Calculated properties

formula; system; method; remark; result
a-Zr2Al2O7; reaction Al-O + NH3 → Al-NH2 + H-O of one molecule with one Al-O bond, at one 1.79 Å bond picked for a low product, with the attacked Al bonded to 4 O, and the leaving O to 2 Al and 1 Zr at angles of 112° and 135° to the bond, at the transition state; r²SCAN+rVV10; "a learned potential made the glass; other bonds change too; the attacked bond doesn't fully break"; "r(Al_attacked–O_leaving) 1.88 Å; Al···N separation of the attacked centre and the guest molecule's N 2.57 Å; N–H distance (N from the molecule, H the transferred atom) 1.50 Å; r(leaving O···transferred H) 1.05 Å"
a-Al2O3; reaction Al-O + CH3OH → Al-OCH3 + H-O of one molecule with one Al-O bond, product state at one 2.08 Å bond chosen for a low-energy transition state, attacked Al bonded to 5 O, leaving O bonded to 3 Al at 88° and 125° to that bond; r²SCAN+rVV10; "a learned potential made the glass; other bonds change too; the attacked bond doesn't fully break"; "r(Al_attacked–O_leaving) 2.40 Å; Al···O separation of the attacked centre and the guest molecule's O 1.90 Å; O–H distance (O from the molecule, H the transferred atom) 3.45 Å; r(leaving O···transferred H) 0.98 Å"
a-Al2SiO5; reaction Al-O + H2O → Al-OH + H-O of one molecule with one Al-O bond, at one 1.87 Å bond picked as typical, with the attacked Al bonded to 5 O, and the leaving O to 4 Al at angles of 84°, 123° and 138° to the bond, with the molecule beside it, before it reacts; r²SCAN+rVV10; "a learned potential made the glass; other bonds change too"; "r(Al_attacked–O_leaving) 1.85 Å; Al···O separation of the attacked centre and the guest molecule's O 3.30 Å; O–H distance (O from the molecule, H the transferred atom) 1.00 Å; r(leaving O···transferred H) 2.44 Å"